Calculations on Al at the Σ3 (111)[1-10] symmetric tilt grain boundary in fcc Rh (substituting for Rh on the boundary plane, one solute atom per 0.75 nm²) with r²SCAN (remark: this method missed its lab check) yield a segregation energy relative to a substitutional site in bulk Rh (negative = favorable segregation) of -0.07 eV.